{"compound": "SrZn2(AsO4)2", "space_group": "P21/c, #14", "system": "strontium-site thulium", "method": "r2SCAN with HSE06 band edges", "number of unpaired spins in the +1 charge state (4f electrons not counted)": 0.00, "number of unpaired spins in the 0 charge state (4f electrons not counted)": 1, "number of unpaired spins in the -1 charge state (4f electrons not counted)": 0.00}
{"compound": "TaSi", "space_group": "Immm, #71", "system": "(011) surface, outermost layer Si, subsurface Ta", "method": "r2SCAN meta-GGA", "work function [eV]": 4.62}
{"compound": "rhombohedral LaAlO3", "space_group": "R-3c", "system": "Ca on La's site next to a vacancy of O", "method": "r2SCAN meta-GGA", "lowest energy found at a separation of 4.56 Å relative to the nearest-neighbor pair (charge state +1) [eV]": 0.13, "lowest energy found at a separation of 4.64 Å relative to the nearest-neighbor pair (charge state +1) [eV]": 0.11, "lowest energy found at a separation of 4.65 Å relative to the nearest-neighbor pair (charge state +1) [eV]": 0.13, "lowest energy found at a separation of 4.74 Å relative to the nearest-neighbor pair (charge state +1) [eV]": 0.11}
{"compound": "CdInPSe", "space_group": "R3m, #160", "system": "indium vacancy defect, at the chemical potential limit most favorable to the defect", "method": "r2SCAN+rVV10 with HSE06 band edges", "formation energy at the VBM for charge state +3 [eV]": 1.55, "formation energy at the VBM for charge state +2 [eV]": 2.04, "formation energy at the VBM for charge state +1 [eV]": 2.11, "formation energy at the VBM for charge state 0 [eV]": 3.25, "formation energy at the VBM for charge state -2 [eV]": 5.42, "formation energy at the VBM for charge state -3 [eV]": 6.68}